We ran r2SCAN+rVV10//PBE0-D3(BJ) on the gas-phase reaction Sc(N(CH3)2)3 → ScH(N(CH3)2)2 + CH3NCH2 (remark: not checked against measurements) and found that its reaction enthalpy at 298 K is 200.4 kJ/mol.
We ran r2SCAN+rVV10//PBE0-D3(BJ) on the gas-phase reaction CH3F → CH2F + H (remark: not checked against measurements) and found that its reaction enthalpy at 298 K is 399.7 kJ/mol.
When the gas-phase reaction AsH2(nPr) → AsH + C3H8 is calculated with ωB97M-V//PBE0-D3(BJ) (remark: not checked against measurements), the reaction enthalpy at 298 K is 120.8 kJ/mol, the Gibbs energy of reaction at 298 K and 1 bar is 78 kJ/mol, the Gibbs energy of reaction at 500 K and 1 bar is 49 kJ/mol and the Gibbs energy of reaction at 700 K and 1 bar is 20 kJ/mol.
We ran r2SCAN+rVV10//PBE0-D3(BJ) on the gas-phase reaction Ni(EtCp)2 → Ni(EtCp)(CH3) + cyclo[C(CH2)CHCHCHCH] (remark: not checked against measurements) and found that its reaction enthalpy at 298 K is 264.6 kJ/mol.
We ran r2SCAN-D4//PBE0-D3(BJ) on the gas-phase reaction Al(MeCp)(CH3)2 → Al(MeCp)(CH3) + CH3 (remark: not checked against measurements) and found that its reaction enthalpy at 298 K is 296.9 kJ/mol.
When the gas-phase reaction SeH(NH2) → Se + NH3 is calculated with r2SCAN-D4//PBE0-D3(BJ) (remark: not checked against measurements), the reaction enthalpy at 298 K is 108.9 kJ/mol.
When the gas-phase reaction AlH2Br → AlBr + H2 is calculated with rev-vdW-DF2//PBE0-D3(BJ) (remark: not checked against measurements), the reaction enthalpy at 298 K is 51.0 kJ/mol.
We ran PW6B95-D3(BJ)//ωB97X-D3(BJ) on the gas-phase silylation Rh(C2H4)2(acac) + Si2H6 → Rh(C2H4)2(SiH3) + SiH3OC(CH3)(CHC(CH3)(O)) (acac: acetylacetonate) (remark: not checked against measurements) and found that its reaction enthalpy at 298 K is 22.9 kJ/mol.
We ran r2SCAN-D4//PBE0-D3(BJ) on the gas-phase reaction MoO2(Me-amd)2 + NH3 → MoO2(NH2)(Me-amd) + HMe-amd (Me-amd: N,N'-dimethylacetamidinato) (remark: not checked against measurements) and found that its reaction enthalpy at 298 K is 42.0 kJ/mol.
We ran r2SCAN-D4//PBE0-D3(BJ) on the gas-phase reaction SiHBr3 → SiBr2 + HBr (remark: not checked against measurements) and found that its reaction enthalpy at 298 K is 226.4 kJ/mol.
We ran optB88-vdW//PBE0-D3(BJ) on the gas-phase reaction Mo((CH3)3CN)2Cl2 → Mo((CH3)3CN)(NH)Cl2 + CH3C(CH2)CH3 (remark: not checked against measurements) and found that its reaction enthalpy at 298 K is 99.6 kJ/mol.
We ran ωB97M-V//PBE0-D3(BJ) on the gas-phase reaction CH3CCN(CH3)CH3 → CH3CCNCH3 + CH3 and found that its reaction enthalpy at 298 K is 274.7 kJ/mol.
When the gas-phase reaction CH2CCHC(CH2)OH → CH2CCHC(CH2)O + H is calculated with r2SCAN+rVV10//PBE0-D3(BJ) (remark: not checked against measurements), the reaction enthalpy at 298 K is 330.6 kJ/mol.
When the gas-phase reaction Pb(NEtMe)2 → PbH(NEtMe) + MeN=CHMe is calculated with ωB97M-V//PBE0-D3(BJ) (remark: not checked against measurements), the reaction enthalpy at 298 K is 83.6 kJ/mol, the Gibbs energy of reaction at 298 K and 1 bar is 31 kJ/mol, the Gibbs energy of reaction at 500 K and 1 bar is -8 kJ/mol and the Gibbs energy of reaction at 700 K and 1 bar is -47 kJ/mol.
When the gas-phase reaction Zn(C2H5)Cl → ZnCl + C2H5 is calculated with PBE0-D3(BJ) (remark: not checked against measurements), the reaction enthalpy at 298 K is 275.4 kJ/mol and the reaction entropy at 298 K and 1 bar is 169 J/(mol K).
When the gas-phase protolysis MoH2Cp2 + N2H4 → MoH2(NH2NH)Cp + CpH is calculated with ωB97M-V//ωB97X-D3(BJ) (remark: this method missed its lab check on transition metals' reaction enthalpies), the reaction enthalpy at 298 K is 141.6 kJ/mol, the Gibbs energy of reaction at 100 °C and 1 bar is 130.6 kJ/mol, the Gibbs energy of reaction at 200 °C and 1 bar is 127.3 kJ/mol, the Gibbs energy of reaction at 300 °C and 1 bar is 124.0 kJ/mol and the Gibbs energy of reaction at 400 °C and 1 bar is 120.6 kJ/mol.
We ran r2SCAN-D4//PBE0-D3(BJ) on the gas-phase reaction SiF3(O2CH) → SiHF3 + CO2 (remark: not checked against measurements) and found that its reaction enthalpy at 298 K is 61.0 kJ/mol.
When the gas-phase reaction CH3N(CH3)CHCH2 → CH3NCHCH2 + CH3 is calculated with PBE0-D3(BJ), the reaction enthalpy at 298 K is 280.6 kJ/mol and the reaction entropy at 298 K and 1 bar is 164 J/(mol K).
When InF3 + Al(CH3)2Cl → InClF2 + Al(CH3)2F (gas-phase ligand exchange) is calculated with PBE0-D3(BJ)//ωB97X-D3(BJ) (remark: not checked against measurements), the reaction enthalpy at 298 K is -82.7 kJ/mol.
We ran ωB97M-V//ωB97X-D3(BJ) on the protonolysis reaction NbCl$_5$ + HN(CH$_3$)$_2$ → Nb(N(CH$_3$)$_2$)Cl$_4$ + HCl in the gas phase (remark: this method missed its lab check on transition metals' reaction enthalpies) and found that its reaction enthalpy at 298 K is -10.4 kJ/mol, its Gibbs energy of reaction at 100 °C and 1 bar is -7.3 kJ/mol, its Gibbs energy of reaction at 200 °C and 1 bar is -6.3 kJ/mol, its Gibbs energy of reaction at 300 °C and 1 bar is -5.5 kJ/mol and its Gibbs energy of reaction at 400 °C and 1 bar is -4.7 kJ/mol.
We ran ωB97M-V//ωB97X-D3(BJ) on the homogeneous gas reaction in which Co(CH$_2$CHCH$_2$)(CO)$_2$ oxidatively adds SiH$_2$Cl$_2$ to afford CoH(CH$_2$CHCH$_2$)(SiHCl$_2$)(CO)$_2$ (remark: this method missed its lab check on transition metals' reaction enthalpies; a species has a lower, rearranged form; the bond is only partly broken in the product) and found that its reaction enthalpy at 298 K is -54.9 kJ/mol, its Gibbs energy of reaction at 100 °C and 1 bar is 12.9 kJ/mol, its Gibbs energy of reaction at 200 °C and 1 bar is 31.6 kJ/mol, its Gibbs energy of reaction at 300 °C and 1 bar is 50.1 kJ/mol and its Gibbs energy of reaction at 400 °C and 1 bar is 68.6 kJ/mol.
When the formation of [IrH(SiHCl$_2$)(acac)(CO)] by gas-phase oxidative addition of SiH$_2$Cl$_2$ to [Ir(acac)(CO)] (acac: acetylacetonate) is calculated with PW6B95-D3(BJ)//ωB97X-D3(BJ) (remark: the same calculation in ωB97M-V missed its lab check on transition metals' reaction enthalpies), the reaction enthalpy at 298 K is -261.1 kJ/mol.
When the gas-phase ligand exchange ZnCl2 + Si2H6 → ZnHCl + SiH3SiH2Cl is calculated with CCSD(T)//ωB97X-D3(BJ) (remark: not checked against measurements), the reaction enthalpy at 298 K is 32.9 kJ/mol.
When the gas-phase reaction Ir(EtCp)(chd) → Ir(cyclo[C(CH2)CHCHCHCH])(chd) + CH3 (chd: 1,3-cyclohexadiene) is calculated with PBE0-D3(BJ) (remark: not checked against measurements), the reaction enthalpy at 298 K is 328.5 kJ/mol and the reaction entropy at 298 K and 1 bar is 173 J/(mol K).